Simulation summary

| Crystal | System | Functional | Remark | Result |
|---|---|---|---|---|
| amorphous Al2O3 with 7.2 OH per nm², carrying the product of O-H* + Mo(PhEt)2 → O-Mo(PhEt)(PhEt·H)* | reaction Mo(PhEt)(PhEt·H)* + H2 → MoH(PhEt)* + PhEt·H2, 2.22 nm² cell | HSE06-D3(BJ)//r2SCAN+rVV10 | not checked against measurements; a lower path may exist; a spin crossing wasn't calculated; a structure isn't fully relaxed; an unconfirmed saddle; its electronic state is in doubt; one patch of a glass that a learned potential made; the saddle may be that of another motion; the slab has a lower form | activation barrier from the adsorbed state 1.27 eV; saddle-point energy relative to the isolated reactants 1.19 eV |
| hydroxylated rutile SnO2(110), with 4.7 terminal OH and 4.7 bridging OH per nm² | reaction Ru(tmm)(CO)3 → Ru(tmm)(CO)2* + CO (Ru(tmm)(CO)3 = tricarbonyl(trimethylenemethane)ruthenium), 1.29 nm² cell | HSE06-D3(BJ)//r2SCAN+rVV10 | r2SCAN+rVV10 missed its lab check on barriers; sensitive to the slab's thickness | activation barrier from the adsorbed state 1.67 eV; saddle-point energy relative to the isolated reactants 1.06 eV |
| bare Ru(0001) | reaction C4H7O2* + H2O → nPrCOOH + OH* at a full inhibitor layer of butanoic acid (bound by nPrCOOH → C4H7O2* + ½ H2; 6.3 per nm²), 1.57 nm² cell | optB88-vdW//r2SCAN+rVV10 | r2SCAN+rVV10 missed its lab check on layers' densities and losses; includes a rearrangement of the surface; the saddle may be that of another motion | activation barrier from the adsorbed state 1.12 eV |
| bare TiN(100) | reaction [C6H6N]* + ZrCp(NMe2)3 → NMe2* + [C6H6N]Zr(C5H5)(NMe2)2 (ZrCp(NMe2)3 = (cyclopentadienyl)tris(dimethylamido)zirconium) at a full inhibitor layer of aniline (bound by aniline → C6H6N* + ½ H2; 4.5 per nm²), 1.78 nm² cell | optB88-vdW//r2SCAN+rVV10 | not checked against measurements; from a constrained structure, not a true saddle; its electronic state is in doubt | activation barrier from the adsorbed state 5.76 eV |
| (101) surface of α-cristobalite SiO2 at a coverage of 4.9 OCH3 nm⁻² | reaction C-H* + RuO4 → C-(RuO4·H)*, 1.63 nm² surface unit cell | optB88-vdW//r2SCAN+rVV10 | r2SCAN+rVV10 missed its lab check on barriers | activation barrier from the adsorbed state 0.96 eV; saddle-point energy relative to the isolated reactants 0.43 eV |
| amorphous HfO2 surface bearing 6.7 OH groups per nm² | reaction C6H4N3* + H2O → benzotriazole + OH* at a full inhibitor layer of benzotriazole (bound by benzotriazole + OH* → C6H4N3* + H2O; 4.2 per nm²), 1.19 nm² surface unit cell | r2SCAN+rVV10 | this method missed its lab check on layers' densities and losses; one patch of a glass that a learned potential made | activation barrier from the adsorbed state 0.29 eV; saddle-point energy relative to the isolated reactants -0.79 eV; final-state energy with products adsorbed, relative to reactants at infinite separation -0.83 eV; reaction energy from the separated reactants to the separated products 0.21 eV; by-product desorption energy 1.04 eV |
| β-Si3N4(0001) with 6.0 OH/nm² and 6.0 NH/nm² | reaction O-H* + Ru(C6H6)(chd) → O-Ru(C6H6)(chd·H)* (Ru(C6H6)(chd) = (benzene)(1,3-cyclohexadiene)ruthenium), 1.50 nm² surface unit cell | rev-vdW-DF2//r2SCAN+rVV10 | r2SCAN+rVV10 missed its lab check on barriers; a lower path may exist; the saddle may be that of another motion; the slab has a lower form | activation barrier from the adsorbed state 0.78 eV; saddle-point energy relative to the isolated reactants 0.16 eV |
| a-WO3 surface (4.1 OH nm⁻²) representing the native oxide of tungsten | reaction O-H* + Mo(NMe2)4 → O-Mo(NMe2)3* + HNMe2 (Mo(NMe2)4 = tetrakis(dimethylamido)molybdenum), 1.46 nm² surface unit cell | HSE06-D3(BJ)//r2SCAN+rVV10 | r2SCAN+rVV10 missed its lab check on barriers; a lower path may exist; its electronic state is in doubt; one patch of a glass that a learned potential made | activation barrier from the adsorbed state -0.22 eV; saddle-point energy relative to the isolated reactants -1.52 eV |
| bare TiSi2(001) in the C54 phase | reaction Ru(PhEt)(Et-chd) → Ru(PhEt)* + Et-chd* (with further changes of bonds; Ru(PhEt)(Et-chd) = (1-ethyl-1,4-cyclohexadiene)(ethylbenzene)ruthenium), 1.57 nm² surface unit cell | r2SCAN+rVV10 | this method missed its lab check on barriers; a higher saddle may lie on the way; crowded by its periodic images; other bonds change too; the adsorbed molecule has a nearly broken bond; the saddle may be that of another motion; the slab has a lower form | activation barrier from the adsorbed state 0.39 eV |
| hydroxylated monoclinic ZrO2(-111), with 4.5 bridging OH per nm², carrying the product of O-H* + Ru(cymene)(chd) → O-Ru(cymene)(chd·H)* | reaction Ru(cymene)(chd·H)* + H2 → RuH(cymene)(chd·H)* + H* (with that H on an atom that held the fragment), 1.33 nm² cell | HSE06-D3(BJ)//r2SCAN+rVV10 | not checked against measurements; a lower path may exist | activation barrier from the adsorbed state 0.83 eV; saddle-point energy relative to the isolated reactants 0.69 eV |
| Si(110), with one H on each top Si atom | reaction Si-H* + Ge2H6 → Si-GeH2(GeH3)* + H2, 1.25 nm² cell | rev-vdW-DF2//r2SCAN+rVV10 | r2SCAN+rVV10 missed its lab check on barriers; a lower path may exist | activation barrier from the adsorbed state 2.44 eV; saddle-point energy relative to the isolated reactants 2.19 eV |
| Si0.5Ge0.5(100)-2×1 surface with one hydrogen atom bonded to each end of every dimer | reaction Ge-H* + Ru(EtCp)2 → Ge-Ru(EtCp)* + EtCpH (Ru(EtCp)2 = bis(ethylcyclopentadienyl)ruthenium), 1.22 nm² surface unit cell | HSE06-D3(BJ)//r2SCAN+rVV10 | r2SCAN+rVV10 missed its lab check on barriers; one random arrangement of the alloy | activation barrier from the adsorbed state 1.92 eV; saddle-point energy relative to the isolated reactants 1.11 eV |
| pristine cubic TaN(100), distorted | reaction Hf(NMe2)4 → Hf(NMe2)3* + NMe2* (Hf(NMe2)4 = tetrakis(dimethylamido)hafnium), 1.54 nm² surface unit cell | r2SCAN+rVV10 | this method missed its lab check on barriers; a structure isn't fully relaxed; includes a rearrangement of the surface; the ideal slab's distortion is peculiar to this cell | activation barrier from the adsorbed state 1.02 eV |
| model native oxide of Mo: a-MoO3, 4.1 OH nm⁻² | reaction O-H* + Ru(cymene)(chd) → O-Ru(chd)(cymene·H)* (Ru(cymene)(chd) = (1,3-cyclohexadiene)(p-cymene)ruthenium), 1.46 nm² surface unit cell | optB88-vdW//r2SCAN+rVV10 | r2SCAN+rVV10 missed its lab check on barriers; a lower path may exist; a spin crossing wasn't calculated; a structure isn't fully relaxed; its electronic state is in doubt; one patch of a glass that a learned potential made | activation barrier from the adsorbed state 1.75 eV; saddle-point energy relative to the isolated reactants -0.38 eV |
| pristine Co(0001) | reaction Co(CO)3(NO) → Co(CO)2(NO)* + CO*, 0.84 nm² surface unit cell | r2SCAN+rVV10 | this method missed its lab check on barriers | activation barrier from the adsorbed state 0.09 eV; saddle-point energy relative to the isolated reactants -2.58 eV |
| amorphous TiO2 with 4.1 OH per nm², carrying the product of O-H* + MoO2Br2 → O-MoO2Br* + HBr | reaction MoO2Br* + H2 → MoHOBr(OH)*, 1.46 nm² cell | optB88-vdW//r2SCAN+rVV10 | not checked against measurements; one patch of a glass that a learned potential made; the precursor's own reaction is doubtful | activation barrier from the adsorbed state 1.66 eV; saddle-point energy relative to the isolated reactants 1.54 eV; final-state energy with products adsorbed, relative to reactants at infinite separation 0.12 eV |